rev-vdW-DF2 gives the reaction TiCl4* + Al* → TiCl3* + AlCl* on Al-terminated γ-TiAl(110) (remark: the saddle is only one stage's, and another may be higher; DFT didn't follow the whole path) a Ti-Cl distance in the transition state (breaking bond) of 2.46 Å, a Cl-Al distance in the transition state (forming bond) of 2.89 Å, a magnitude of the transition state's imaginary frequency (rigid slab) of 48 cm-1, a net Bader charge on the adsorbate in the transition state of -2.09 e and a zero-point correction to the forward barrier of -0.01 eV.

RPA@PBEsol//r²SCAN+rVV10 gives AlMe2Cl adsorbed on bare monoclinic HfO2(001) (molecular adsorption, coverage 0.95 nm⁻²) (remark: not checked against measurements; counts from the monomer, though the vapour can be largely dimers; the surface is metastable, as it has a lower form; a bond of the surface opens) an adsorption energy (negative if bound) of -3.19 eV.

ωB97M-V/SMD//B3LYP-D4 predicts that the second transition state in the aqueous cleavage of the Si-O bond of SiF3-OB(OH)2 (a cluster model of borosilicate glass) by OH⁻ (3 further explicit waters, etchant at 1 mol/L, associative path; at this point: Si-O forms) has a Si-O Wiberg bond order (bond to the leaving group) of 0.62, an intrinsic atomic orbital charge on the central Si of 2.00 e, an intrinsic atomic orbital charge on the leaving O of -0.89 e and a Si-O Wiberg bond order (forming bond) of 0.05.

r²SCAN-D4//ωB97X-D3(BJ) predicts that the gas-phase dissociative electron attachment e⁻ + MoMeCl2 → MoCl2⁻ + CH3 (remark: not checked against measurements) has a thermochemical threshold energy at 0 K of 0.05 eV.

LAK on r²SCAN geometries gives an O atom (bonded to 2 Ga and 1 Zn; 2.85 Å from the defect) at an O vacancy holding one H (charge -1; as H on metal; the missing O was bonded to 2 Ga and 1 Zn; nearest metals Ga at 2.0 Å, Ga at 2.2 Å, In at 2.6 Å, Zn at 2.6 Å and Ga at 3.3 Å) in reduced-density amorphous InGaZnO4 (ρ = 5.24 g cm⁻³) (remark: such values missed their lab check; a learned potential made the glass; it may ionize in a larger cell; metals trap two of the electrons, and in HSE06 such forms are almost never as stable as charge +1) a quadrupole coupling C_Q of ¹⁷O of -4.50 MHz.

rev-vdW-DF2//PBE0-D3(BJ) predicts that the gas-phase reaction AlH2I → AlH2 + I (remark: not checked against measurements) has a reaction enthalpy at 298 K of 335.5 kJ/mol.

LDA on r²SCAN geometries gives the coherent (111) twin boundary with cations at the boundary plane in zirconium mononitride (ZrN) (Fm-3m, #225) (remark: not checked against measurements) a fault energy of 135 mJ/m².

harmonic transition-state theory on optB88-vdW//rev-vdW-DF2 gives Al(CH3)Cl* → Al(CH3)* + Cl* on Ru(0001) (remark: the same calculation in rev-vdW-DF2 missed its lab check on barriers) a log10 of the forward rate constant in s⁻¹ (200 °C) of 12.0, a log10 of the forward rate constant in s⁻¹ (300 °C) of 12.1, a log10 of the forward rate constant in s⁻¹ (400 °C) of 12.1 and a log10 of the backward rate constant in s⁻¹ (300 °C, per site at unit coverages) of 9.2.